Calculated properties

With r2SCAN, we obtain for a film of Ni₃Hf on a-SiO₂ (remark: a learned potential made the glass) a metal gate effective work function of 4.176 eV, a vacuum work function of the electrode cleaved from the insulator of 4.136 eV and a work of separation with slabs frozen at the interface geometry of 1.256 J/m^2.
Calculations on TiSi₂ in contact with Si(001), with interfacial Zr with r2SCAN yield an interfacial energy per unit area (γ_int) of 1.19 J/m^2.
Calculations on rhombohedral CaPdF₆(123̄2) grown on cubic GaN(110) with r2SCAN+rVV10 yield an interfacial work of separation of 1.65 J/m^2, a shortest interatomic distance across the interface of 1.82 angstrom and an interfacial dipole of 0.91 eV.
With r2SCAN, we obtain for ZrIr₃ in contact with 6H-SiC(0001̄) an interfacial energy per unit area (γ_int) of 1.29 J/m^2.
Calculations on PbSn₀.₇₅Ti₀.₂₅O₃/SrHfO₃ on CaHfO₃(001) with a dielectric-dependent hybrid+SOC yield a valence-band offset (PbSn₀.₇₅Ti₀.₂₅O₃ minus SrHfO₃) of 1.121 eV, a theoretical Eg(PbSn₀.₇₅Ti₀.₂₅O₃) of 3.397 eV and a theoretical Eg(SrHfO₃) of 6.312 eV.
Calculations on hexagonal AlB₂(101̄1) grown on trigonal Sb₂Te(0001) with r2SCAN+rVV10 yield an interfacial work of separation of 0.56 J/m^2, a shortest interatomic distance across the interface of 2.39 angstrom and a ΔΦ (AlB₂ relative to Sb₂Te) of 0.14 eV.
Calculations on monoclinic AlNbO₄(001) grown on orthorhombic CuSbS₂(001) with r2SCAN+rVV10 yield an interfacial work of separation of 0.38 J/m^2, a shortest interatomic distance across the interface of 2.81 angstrom and an interfacial dipole of -0.21 eV.
Calculations on Sn(100) on top of MgWO₄(010) with r2SCAN+rVV10 yield an interlayer distance at the interface of 2.94 angstrom.
Calculations on L12 VRh₃(100)/orthorhombic MgGeN₂(010) with r2SCAN+rVV10 with HSE06 band edges (remark: this method failed a lab check: a barrier's change between two metals on one substrate) yield an n-type SBH of 1.42 eV and a p-type SBH of 2.74 eV.
Calculations on amorphous DyTaO4 on 4H-SiC with r2SCAN (remark: a learned potential made the glass) yield a mass density of the insulator of 7.959 g/cm3 and a high-frequency dielectric constant of the insulator of 3.927.
With r2SCAN, we obtain for Hf in contact with GaSb(001) an interfacial energy per unit area (γ_int) of -0.01 J/m^2.
With r2SCAN with HSE06 band edges, we obtain for AuSn on AlGaN2(000-1) (remark: this method failed its lab check) an n-type SBH of 2.13 eV and a p-type SBH of 2.06 eV.
Calculations on Pt(111) on CoSi(110) (FeSi structure) with r2SCAN+rVV10 yield an interlayer distance at the interface of 1.36 angstrom.
Calculations on bcc Ta(110) grown on NaTl-type LiGa(111) with r2SCAN+rVV10 yield an interfacial work of separation of 2.33 J/m^2, a shortest interatomic distance across the interface of 2.55 angstrom and a ΔΦ (Ta relative to LiGa) of 1.82 eV.
Calculations on Pm-3m LaZn(111) on P63/mmc Sc2O2S(0001) with r2SCAN+rVV10 with HSE06 band edges (remark: this method failed a lab check: a barrier's change between two metals on one substrate) yield an n-type SBH of 0.47 eV and a p-type SBH of 2.77 eV.
Calculations on β-Al₀.₂₅In₀.₂₅Ga₁.₅O₃/β-(In₀.₁₂₅Ga₀.₈₇₅)₂O₃ on β-Ga₂O₃(010) with a dielectric-dependent hybrid+SOC yield a conduction-band offset (β-(In0.125Ga0.875)2O3 minus β-Al0.25In0.25Ga1.5O3) of -0.217 eV, a theoretical Eg(β-Al₀.₂₅In₀.₂₅Ga₁.₅O₃) of 5.016 eV and a theoretical Eg(β-(In0.125Ga0.875)2O3) of 4.846 eV.
Calculations on a film of Ga₃Ti on a-Al₂O₃ with r2SCAN (remark: a learned potential made the glass) yield a vacuum work function of the electrode cleaved from the insulator of 4.217 eV and a work of separation with slabs frozen at the interface geometry of 0.901 J/m^2.
With r2SCAN with HSE06 band edges, we obtain for Ta2B on AlN(0001) (remark: this method failed its lab check) an n-type SBH of 3.01 eV and a p-type SBH of 2.60 eV.
With r2SCAN+rVV10, we obtain for C49 ZrSi₂(010) grown on hexagonal YCuO₂(101̄0) (remark: this method failed a lab check: work of separation) an interfacial work of separation of 2.17 J/m^2.
With r2SCAN+rVV10, we obtain for tetragonal Cu₂CdSiTe₄(001) grown on zinc-blende ZnTe(100) an interfacial work of separation of 0.91 J/m^2, a shortest interatomic distance across the interface of 2.54 angstrom and an interfacial dipole of -0.68 eV.
Calculations on B_Si at the Ti₃SiC₂(0001)/4H-SiC(0001) interface (3.05×10¹⁴ cm⁻²) with r2SCAN (remark: the reference site may not be converged; a lone dopant may differ; an idealized interface; this method failed its lab check on Si and Ge) yield a difference in dopant formation energy, interface minus bulk 4H-SiC of -1.82 eV, a segregation energy from bulk Ti₃SiC₂ of -1.11 eV and an impurity partitioning energy in Ti₃SiC₂ with respect to bulk 4H-SiC of -0.72 eV.
With r2SCAN+rVV10 with HSE06 band edges, we obtain for a bilayer with PtSe₂ on top of PtTeS (remark: this method failed a lab check: barrier for holes) a valence-band offset (PtTeS minus PtSe₂) of -0.444 eV.
With r2SCAN+rVV10 with HSE06 band edges, we obtain for cubic V₃Sb(100)/rock-salt MgO(100) (remark: this method failed a lab check: a barrier's change between two metals on one substrate) an n-type SBH of 2.62 eV and a p-type SBH of 4.07 eV.
Calculations on a-Y₀.₈Ca₀.₂O₁.₄ on top of GaN with r2SCAN with hybrid band edges (remark: a learned potential made the glass) yield a hole barrier height of 0.956 eV.